Calculated properties

Ru(cyclo[CCHCHCHCH])* on Ru(10-15) was studied in rev-vdW-DF2, where its net atoms-in-molecules (AIM) charge of the adsorbate equals -0.42 e, its ΔΦ (after minus before adsorption) at one adsorbate per 1.35 nm² equals -0.38 eV and its ω<sub>max</sub> of the adsorbate (harmonic) equals 3088 cm⁻¹.
Within rev-vdW-DF2, MoCp(CO)2(NO) adsorbed on Mo(110) precovered with 1.7 (Cp) per nm² (simulation cell of 1.75 nm² in the surface plane) (remark: an adsorbed state may be short-lived; it may split as it lands) is found to have a net atoms-in-molecules (AIM) charge of the adsorbate of -3.04 e, a ΔΦ<sub>ads</sub> of -0.09 eV and an ω<sub>max</sub> of the adsorbate (harmonic) of 3156 cm⁻¹.
CF<sub>3</sub>COOH/a-SiO<sub>2</sub> with 4.1 surface Si-CH<sub>3</sub> groups per nm² (intact molecule, surface coverage 0.69 nm^-2) was studied in r2SCAN+rVV10 (remark: one small patch, and a learned potential made the glass), where its net QTAIM charge of the adsorbate equals -0.06 e and its vacuum level shift upon adsorption equals 0.06 eV.